[a hydrogen-like model (on r2SCAN+rVV10's band mass)] HgAg2GeTeS3 (Cm), point defect Hg_{Ag} (remark: a hydrogen-like estimate): defect's donor level by DD-RSH-CAM, below the conduction-band bottom = 0.01 eV, defect's deepest level by DD-RSH-CAM, from the nearer band edge = 0.01 eV
[the study of a defect in DD-RSH-CAM (with r2SCAN's lattice and size correction)] tetragonal cadmium diphosphide, point defect Co_{i}: defect's donor level by DD-RSH-CAM, below the conduction-band bottom = 0.34 eV, defect's deepest level by DD-RSH-CAM, from the nearer band edge = 0.34 eV
[the study of a defect in DD-RSH-CAM (in r2SCAN's lattice)] Sr12Al14O33 (S12A7) (I-4), point defect Be_{i}: defect's donor level by DD-RSH-CAM, below the conduction-band bottom = 0.69 eV, defect's deepest level by DD-RSH-CAM, from the nearer band edge = 0.98 eV
[the study of a defect in DD-RSH-CAM (with r2SCAN+rVV10's lattice and size correction)] Mg2CdSe3 (Cc), interstitial N: defect's donor level by DD-RSH-CAM, below the conduction-band bottom = 2.14 eV, defect's acceptor level by DD-RSH-CAM, above the valence-band top = 2.97 eV, defect's deepest level by DD-RSH-CAM, from the nearer band edge = 1.52 eV
[the study of a defect in DD-RSH-CAM (with r2SCAN+rVV10's lattice and size correction)] BiAs2S4 (P1), point defect H_{i}: defect's donor level by DD-RSH-CAM, below the conduction-band bottom = 0.65 eV, defect's acceptor level by DD-RSH-CAM, above the valence-band top = 1.28 eV, defect's deepest level by DD-RSH-CAM, from the nearer band edge = 0.65 eV, formation energy of interstitial H⁺ at the valence-band top, from H2 gas, by DD-RSH-CAM = -0.45 eV
[the study of a defect in DD-RSH-CAM (in r2SCAN's lattice)] magnesium zinc oxide (Mg3ZnO4) (Cm), point defect Co_{Zn}: defect's donor level by DD-RSH-CAM, below the conduction-band bottom = 3.67 eV, defect's deepest level by DD-RSH-CAM, from the nearer band edge = 2.75 eV
[the study of a defect in DD-RSH-CAM (with r2SCAN+rVV10's lattice and size correction)] wurtzite magnesium selenide (P6_3mc), point defect Mg_{i}: defect's donor level by DD-RSH-CAM, below the conduction-band bottom = 0.65 eV, defect's deepest level by DD-RSH-CAM, from the nearer band edge = 1.02 eV
[the study of a defect in DD-RSH-CAM (on r2SCAN+rVV10's structures)] zinc aluminum sulfide (ZnAl4S7) (Pmn2_1), point defect Al_{i}: defect's donor level by DD-RSH-CAM, below the conduction-band bottom = 1.94 eV, defect's acceptor level by DD-RSH-CAM, above the valence-band top = 3.25 eV, defect's deepest level by DD-RSH-CAM, from the nearer band edge = 1.94 eV
[the study of a defect in DD-RSH-CAM (with r2SCAN's lattice and size correction)] Ca11Al14O32 (C2), V on Al's site: defect's donor level by DD-RSH-CAM, below the conduction-band bottom = 2.98 eV, defect's deepest level by DD-RSH-CAM, from the nearer band edge = 2.98 eV
[a hydrogen-like model (on r2SCAN's band mass)] Ga8As7P (F-43m), point defect Ga_{i} (remark: a hydrogen-like estimate): defect's donor level by DD-RSH-CAM, below the conduction-band bottom = 0.01 eV
[a hydrogen-like model (on r2SCAN's band mass)] alpha-gallium(III) nitride, point defect Al_{i} (remark: a hydrogen-like estimate): defect's donor level by DD-RSH-CAM, below the conduction-band bottom = 0.03 eV
[a hydrogen-like model (on r2SCAN+rVV10's band mass)] In4As3P (Pmm2), point defect Li_{i} (remark: a hydrogen-like estimate): defect's donor level by DD-RSH-CAM, below the conduction-band bottom = 0.00 eV, defect's deepest level by DD-RSH-CAM, from the nearer band edge = 0.00 eV